DFT results

1. Al1 As4 B2 Ga1 in I4̄: DFT (r2SCAN) density 4.87 g/cm³, energy above competing phases 134 meV/atom, cohesive energy 3.98 eV/atom
2. As2 Hf2 Si2 Zn1 in P4̄m2: DFT-PBEsol density 8.46 g/cm³, energy above competing phases 22 meV/atom, states at Fermi level 0.22 per eV per atom
3. C2 Cd1 Ti3 in P3m1: DFT (r2SCAN) density 5.78 g/cm³, energy above competing phases 41 meV/atom, cohesive energy 5.80 eV/atom, states at Fermi level 0.44 per eV per atom
4. Al1 As2 Ga1 Si6 in R3m: r²SCAN+rVV10 density 3.27 g/cm³, energy above competing phases 38 meV/atom, cohesive energy 4.35 eV/atom